Simulation summary

inverse Heusler Fe2RhGe by PBE → volume 12.9 Å³ per atom
Cl2 I4 Rb2 Te1 [I4/mmm] by r²SCAN → volume 40.5 Å³ per atom
Br5 Cs6 F7 V2 [P4/mmm] by r2SCAN+U (remark: the magnetic order is undecided) → largest atomic moment 1.50 μB, magnetisation 0.09 T, lead of parallel spins over the best other order 0.0 meV per magnetic atom
Fe5O8 [C2/m] by r²SCAN → volume 10.7 Å³ per atom
ScMoCl6 [P2/m] by r2SCAN+rVV10 → magnetic moment 0.00 μB per atom
Ca3 Pb1 [Pm-3m] by PBE → magnetic moment 0.00 μB per atom
half-Heusler MnPtBi by r2SCAN+rVV10 → magnetic moment 1.42 μB per atom
Cu1 Li5 O4 [C2/m] by HSE06 → calculated least direct gap 3.12 eV
MnPt [P4/mmm], transition: Néel by PBE linear response, mean field → mean-field Néel temperature by linear response 1208 K
Bi1 Hg1 I1 O2 [P4mm] by r2SCAN+rVV10 → energy above competing phases 56 meV/atom
Al1 F5 K1 Na1 [P4/mmm] by r2SCAN+rVV10 → density 2.67 g/cm³, energy above competing phases 97 meV/atom, cohesive energy 4.75 eV/atom
Mg2 P2 Sn1 Te1 [P3] by r2SCANh → formation energy -0.57 eV per atom